[r2SCAN+rVV10] OH-terminated amorphous SiO2 (4.1 OH nm⁻²), (cyclopentadienyl)tris(dimethylamido)hafnium adsorbed on a full inhibitor layer of bis(dimethylamino)dimethylsilane (bound by SiMe2(NMe2)2 + H* → SiC4H12N* + C2H7N; 2.1 per nm²), less one molecule per cell,, supercell area of 1.45 nm² (remark: not checked against measurements; one patch of a glass that a learned potential made; the reference layer relaxed to a lower form; the slab has a lower form): molecular adsorption energy (negative if bound) = -0.88 eV